Simulation summary

## LaPd2Ge2 in I4/mmm
DFT-LDA results
D(E) averaged from about 0.2 eV below to about 0.2 eV above E$_{F}$: 0.578 states/eV per atom

## ordered Mo$_{5}$Ge$_{1.5}$Si$_{1.5}$ in Fmm2, -1.6% strain applied along the [100] axis
GGA-PBE results
D(E) averaged from about 0.4 eV below to about 0.4 eV above E$_{F}$: 0.681 states/eV per atom
energy difference ΔE with respect to the unstrained lattice: 3.865 meV per atom
σ (uniaxial, tension positive): -5.210 GPa

## ordered ZrS$_{0.5}$Se$_{1.5}$ in P3m1
PBE+D3(BJ) results
formation energy: -1.27 eV/atom

## ZrAg3B2 in P6/mmm
PET-OMat-S (machine-learned potential) results
c$_{44}$: 90.88 GPa

## ordered MoS$_{0.5}$Se$_{1.5}$ in Pmn2$_{1}$, (001) in-plane biaxial strain of -2.4%
HSE results
calculated band gap E$_{g}$: 1.46 eV

## SnBeS2 in P-6m2
r2SCAN+rVV10+SOC results
remark: doubtful: it includes the strain energy of another functional's geometry
formation energy: -0.69 eV/atom

## GaSe (gallium(II) selenide), atomically thin sheet, strained +2.25% along both in-plane axes
GGA-PBEsol results
electron affinity: 4.16 eV

## ordered Na$_{0.5}$Li$_{2.5}$P in P3m1, (0001) in-plane biaxial strain of -2%
GW (G0W0@PBE) results
calculated E$_{g}$^dir: 2.330 eV

## Hf$_{2}$VC$_{3}$ in C2/m, +2% strain applied along the [010] axis
PET-OMAD-S (machine-learned potential) results
energy difference ΔE with respect to the unstrained lattice: 5.470 meV per atom
σ (uniaxial, tension positive): 8.005 GPa

## KHgAs$_{3}$O$_{6}$ in R3
GGA-PBEsol results
ρ$_{calc}$: 4.383 g/cm3
average nearest-neighbor distance ⟨d$_{NN}$⟩: 1.879 Å
unit-cell parameter a: 9.808 Å
c-axis length: 7.646 Å
average K-site bond length (9 nearest neighbors): 3.128 Å

## W$_{3}$VGeSi$_{7}$ in Cm
PET-OMat-S (machine-learned potential) results
bulk modulus: 196 GPa

## In$_{2}$GaN$_{2}$As in P3m1, +1% strain applied along the [0001] axis
PET-OMAD-S (machine-learned potential) results
V/N: 17.7 Å³ per atom

## ordered Cd$_{0.5}$Zn$_{0.5}$Se$_{0.5}$Te$_{0.5}$ in P3m1, -4.5% [1$\bar{1}$00] uniaxial strain, lateral dimensions fixed
Stillinger-Weber (force field) results
energy difference ΔE with respect to the unstrained lattice: 17.18 meV per atom
σ (uniaxial, tension positive): -4.720 GPa

## Li8HfO6 in R-3, +0.8% biaxial strain in the (0001) plane
AM05 results
calculated band gap E$_{g}$: 5.40 eV

## Hf$_{3}$SnO$_{8}$ in P$\bar{3}$m1
r2SCAN+rVV10 results
calculated E$_{g}$^dir: 2.809 eV

## RuCoAl2 in Fm-3m
GGA-PBE results
bulk modulus: 191 GPa

## Sn$_{5}$Ge$_{3}$Si$_{4}$ in P3m1, -3% strain applied along the [1$\bar{1}$00] axis
GGA-PBEsol results
⟨ε$_{⊥}$⟩: 0.859 %

## ordered MgI$_{0.25}$Br$_{1.75}$ in Cm
AM05 results
V/N: 28.1 Å³ per atom

## Mg$_{2}$CuO$_{3}$ in P$\bar{3}$m1
GGA-PBEsol results
V/N: 9.3 Å³ per atom

## GeSb$_{2}$S$_{4}$, atomically thin sheet, using the GeSb$_{2}$Se$_{4}$ cell parameters
LDA (VWN) results
remark: doubtful
D(E) averaged from about 0.2 eV below to about 0.2 eV above E$_{F}$: 0.146 states/eV per atom

## La$_{3}$Ge$_{2}$N$_{3}$O$_{4}$ in I$\bar{4}$m2
PET-OMAD-S (machine-learned potential) results
remark: without LO-TO splitting
top zone-centre optical mode: 818 cm-1

## MgMnTi$_{2}$O$_{6}$ in R3
PBE+U results
net magnetization: 0.00 μ_B/atom

## Si2COS in Cc, -1.6% uniaxial strain along [010]
SevenNet-l3i5+D3(BJ) (machine-learned potential) results
energy difference ΔE with respect to the unstrained lattice: 0.768 meV per atom
σ (uniaxial, tension positive): -0.985 GPa

## ordered PtGe$_{0.5}$Si$_{0.5}$ in P2$_{1}$
PET-OMat-S (machine-learned potential) results
Hill-averaged shear modulus G$_{H}$: 39.35 GPa
E$_{VRH}$: 109.0 GPa

## Hf$_{2}$VNi in P4/mmm
MACE-MPA-0 (machine-learned potential) results
bulk modulus: 115 GPa

## Sr$_{3}$Nb$_{2}$TiO$_{9}$ in P$\bar{3}$m1, +1.5% strain applied along the [0001] axis
GGA-PBEsol results
unit-cell parameter a: 5.598 Å
c-axis length: 6.999 Å
ρ$_{calc}$: 5.599 g/cm3
average nearest-neighbor distance ⟨d$_{NN}$⟩: 2.149 Å
shortest O–neighbor distance in the first coordination shell: 1.976 Å
maximum distance from O to its first-shell neighbors: 2.012 Å

## YInN2 in I41/amd
GGA-PBE results
ρ$_{calc}$: 6.894 g/cm3
average nearest-neighbor distance ⟨d$_{NN}$⟩: 2.323 Å
unit-cell parameter a: 4.886 Å
c-axis length: 9.351 Å
average In-site bond length (6 nearest neighbors): 2.398 Å

## ordered Si$_{0.625}$Ge$_{0.375}$ in P$\bar{4}$3m, -0.75% strain applied along the [110] axis
SevenNet-0 (machine-learned potential) results
energy difference ΔE with respect to the unstrained lattice: 0.364 meV per atom
σ (uniaxial, tension positive): -0.722 GPa

## HfSSe in C2/m
PBE+D3(BJ) results
remark: doubtful
conduction-band effective mass: 0.43 m_e

## Ba$_{2}$F$_{2}$ClI in P4mm, -0.5% strain applied along the [110] axis
GGA-PBEsol results
⟨ε$_{⊥}$⟩: 0.171 %

## Ti$_{3}$NiSi$_{4}$ in Pm, (001) in-plane biaxial strain of +2%
r²SCAN results
D(E) averaged from about 0.2 eV below to about 0.2 eV above E$_{F}$: 0.459 states/eV per atom
energy difference ΔE with respect to the unstrained lattice: 3.493 meV per atom
mean in-plane stress σ$_{∥}$ (positive = tensile): 2.382 GPa

## Nb in Im-3m
optB86b-vdW results
bulk modulus: 183 GPa
expt.: bulk modulus 169 GPa (298 K, isothermal, ultrasonic)